MgMn2V2O8 (Amm2) by r2SCAN+U => volume 12.4 A^3/atom
Ba3Ga2 (P63/m) by DFT (r2SCAN) => volume 39.7 A^3/atom
Nb6VCr (I4/mmm, no. 139) by DFT (r2SCAN) => volume 16.9 A^3/atom
SrRh6GeSb3 (P-6m2) by DFT (r2SCAN) => volume 17.7 A^3/atom